{"formula": "Al-site Zn at the symmetric tilt grain boundary with (101) boundary plane and [010] tilt axis in θ-CuAl2", "case": "1 solute atom per 0.92 nm²", "xc": "r²SCAN", "remark": "not checked against measurements; a lower structure of the clean boundary exists", "ΔE_seg for the lowest-energy segregation site, bulk CuAl2 substitutional reference (negative = attractive) [eV]": -0.22}
{"formula": "P substituting for Al at the coincidence interface of Al-terminated θ-CuAl2(001) with TiN(001)", "case": "0.72 nm² of interface per solute atom, surface cell ratio 1:4, relative rotation 0°, residual TiN strain 0.3% / 0.3%", "xc": "r²SCAN", "remark": "not checked against measurements; an idealized interface, with no sites tried inside the TiN; the solute relaxes over 1 Å off that site", "ΔE_seg for the lowest-energy segregation site, bulk CuAl2 substitutional reference (negative = attractive) [eV]": -0.37}
{"formula": "Cl substituting for Cu at the metastable form of the coincidence interface of Al-terminated θ-CuAl2(001) with N-terminated WC-type TaN(0001)", "case": "1.08 nm² of interface per solute atom, surface cell ratio 3:15, relative rotation 15°, residual TaN strain 0.1% / -3.7%", "xc": "GGA-PBEsol", "remark": "not checked against measurements; an idealized interface, with no sites tried inside the TaN; the clean interface may be only metastable; a lower structure may exist; the solute relaxes over 1 Å off that site", "ΔE_seg for the lowest-energy segregation site, bulk CuAl2 substitutional reference (negative = attractive) [eV]": -2.72}
{"formula": "Cl substituting for Cu at the coincidence interface of Al-terminated θ-CuAl2(001) with Ti(0001)", "case": "1.08 nm² of interface per solute atom, supercell with 3:15 surface cells, rotation angle 15°, in-plane strains in Ti of 0.1% and -3.6%", "xc": "r²SCAN", "remark": "not checked against measurements; an idealized interface, with no sites tried inside the Ti; the partner has distorted; the host has moments that may be an artifact; the interface was relaxed in a higher electronic state; the solute relaxes over 1 Å off that site", "ΔE_seg for the lowest-energy segregation site, bulk CuAl2 substitutional reference (negative = attractive) [eV]": -2.42}
{"formula": "Cu substituting for Al at the coincidence interface of Al-terminated θ-CuAl2(001) with O-terminated α-quartz SiO2(0001)", "case": "substituting for Al 1.7 Å from the interface plane, one antisite atom per 1.08 nm², matched at 3:5 surface cells, rotated by 15°, SiO2 strained by 3.5% and -0.4%", "xc": "r²SCAN", "remark": "not checked against measurements; an idealized interface, with no sites tried inside the SiO2; the partner has distorted; a lower structure may exist", "segregation energy relative to a substitutional site in bulk CuAl2 (negative = favorable segregation) [eV]": -0.27}